## hexagonal La₂O₃, Bi replacing La (Bi(La)), charge +2, on the O site with 4 La at 2.37 to 2.45 Å, atom: Bi with 6 O at 2.12 to 2.21 Å, part of the defect
HSE06 ΔSCF on r2SCAN geometries results
remark: such values missed their lab check, which had only other elements; the frozen core may make Bi's shifts too large
Bi 4f core-level binding energy shift relative to substitutional Bi on the La site in charge state 0: 0.45 eV